Simulation summary

Formula & Case & Theory & Remark & Nearest-neighbor distance from the molecule's O to surface H [Å] & Q$_{Bader}$(adsorbate) [e] \\
\hline
methylated a-SiO$_{2}$ slab modeling SiOCH, bearing 2.8 Si-CH$_{3}$ groups and 1.4 OH groups per nm² & tricarbonyl(2,3-dimethylbutadiene)ruthenium adsorbed, A = 1.45 nm² per cell & r2SCAN+rVV10 & one patch of a glass that a learned potential made; the slab may have a lower form & 2.14 & 0.00 \\